MgGeI4 in C2/m by r2SCAN+rVV10 -> exfoliation energy 12.5 meV/Å², exfoliation energy 64 meV/atom, layer ionisation energy 6.04 eV
AgV2F12 in P-1 by r2SCAN+rVV10 -> exfoliation energy 14.8 meV/Å², exfoliation energy 23 meV/atom, layer ionisation energy 9.08 eV, layer electron affinity 7.77 eV
Cu2MoTe4 in I-42m by r2SCAN+rVV10 -> exfoliation energy 24.2 meV/Å², exfoliation energy 113 meV/atom, layer ionisation energy 4.80 eV
Zr2TeSe3 in Cc by r2SCAN+rVV10 -> exfoliation energy 16.1 meV/Å², exfoliation energy 69 meV/atom, exfoliation energy from a better stacking 18.5 meV/Å², layer step in vacuum level 0.01 eV
Nb3TeI3Cl4 in P3m1 by r2SCAN+rVV10 -> exfoliation energy 14.2 meV/Å², exfoliation energy 60 meV/atom, exfoliation energy from a better stacking 14.9 meV/Å²
Sr4InN in Cmcm by r2SCAN+rVV10 -> exfoliation energy 45.4 meV/Å², exfoliation energy 151 meV/atom, exfoliation energy from a better stacking 48.7 meV/Å², layer states at Fermi level 0.59 per eV per atom, layer work function 2.58 eV
HfPoS in P3m1 by r2SCAN+rVV10 -> exfoliation energy 19.1 meV/Å², exfoliation energy 80 meV/atom, layer states at Fermi level 0.25 per eV per atom, layer band overlap 0.22 eV, layer step in vacuum level 0.36 eV
InGeSe3 in P-31m by r2SCAN+rVV10 -> exfoliation energy 16.4 meV/Å², exfoliation energy 62 meV/atom, exfoliation energy from a better stacking 17.0 meV/Å², layer ionisation energy 6.29 eV
NiPd3Te8 in C2/m by r2SCAN+rVV10 -> exfoliation energy 38.5 meV/Å², exfoliation energy 178 meV/atom, layer ionisation energy 4.61 eV
AuTeCl in P21/c by r2SCAN+rVV10 -> exfoliation energy 20.3 meV/Å², exfoliation energy 90 meV/atom, layer ionisation energy 6.66 eV
Zr2TiTe6 in C2/m by r2SCAN+rVV10 -> exfoliation energy 21.5 meV/Å², exfoliation energy 96 meV/atom, exfoliation energy from a better stacking 21.8 meV/Å², layer states at Fermi level 0.32 per eV per atom, layer work function 4.98 eV
V4CTe5 in C2/m by r2SCAN+rVV10 -> exfoliation energy 29.4 meV/Å², exfoliation energy 75 meV/atom, layer states at Fermi level 0.41 per eV per atom, layer work function 4.46 eV, layer thickness between outermost nuclei 5.34 Å
CuBr in P4/nmm by r2SCAN+rVV10 -> exfoliation energy 17.0 meV/Å², exfoliation energy 62 meV/atom, layer ionisation energy 5.43 eV, layer electron affinity 3.41 eV, layer thickness between outermost nuclei 3.25 Å
PdTe in R-3m by r2SCAN+rVV10 -> exfoliation energy 45.7 meV/Å², exfoliation energy 159 meV/atom, layer states at Fermi level 0.76 per eV per atom, layer work function 5.01 eV, layer thickness between outermost nuclei 3.99 Å
NiMn2Te6 in P-31m by r2SCAN+rVV10 -> exfoliation energy 24.5 meV/Å², exfoliation energy 108 meV/atom, exfoliation energy from a better stacking 25.3 meV/Å², layer states at Fermi level 0.41 per eV per atom, layer work function 4.83 eV
Ho(OH)2Cl in P21/m by r2SCAN+rVV10 (remark: 4f levels left out) -> exfoliation energy 51.1 meV/Å², exfoliation energy 93 meV/atom, layer ionisation energy 7.63 eV, layer electron affinity 2.60 eV, layer thickness between outermost nuclei 5.30 Å
Nb3Te4S2 in C2/m by r2SCAN+rVV10 -> exfoliation energy 23.9 meV/Å², exfoliation energy 90 meV/atom, layer states at Fermi level 0.37 per eV per atom, layer work function 5.16 eV, layer net moment 0.50 μB per formula unit
TaPtSe5 in Cmcm by r2SCAN+rVV10 -> exfoliation energy 19.6 meV/Å², exfoliation energy 70 meV/atom, layer states at Fermi level 0.18 per eV per atom, layer work function 5.57 eV, layer thickness between outermost nuclei 3.94 Å
SnSe in Cmcm by r2SCAN+rVV10 -> exfoliation energy 12.0 meV/Å², exfoliation energy 70 meV/atom, exfoliation energy from a better stacking 26.8 meV/Å²
Ba2RhIrGe2 in P-4m2 by r2SCAN+rVV10 -> exfoliation energy 39.1 meV/Å², exfoliation energy 114 meV/atom, layer states at Fermi level 0.70 per eV per atom, layer work function 2.71 eV, layer net moment 1.01 μB per formula unit
Ba2MgPd2 in R-3m by r2SCAN+rVV10 -> exfoliation energy 25.7 meV/Å², exfoliation energy 91 meV/atom, exfoliation energy from a better stacking 30.5 meV/Å², layer states at Fermi level 0.25 per eV per atom, layer band overlap 0.13 eV
BiTeSe4 in P2/m by r2SCAN+rVV10 -> exfoliation energy 22.2 meV/Å², exfoliation energy 100 meV/atom, exfoliation energy from a better stacking 22.9 meV/Å², layer states at Fermi level 0.53 per eV per atom, layer work function 5.86 eV
Ba8Pd3P in R-3m by r2SCAN+rVV10 -> exfoliation energy 34.7 meV/Å², exfoliation energy 213 meV/atom, exfoliation energy from a better stacking 35.1 meV/Å², layer states at Fermi level 1.06 per eV per atom, layer work function 2.48 eV
IrVSe4 in Cm by r2SCAN+rVV10 -> exfoliation energy 22.6 meV/Å², exfoliation energy 76 meV/atom, layer step in vacuum level 0.02 eV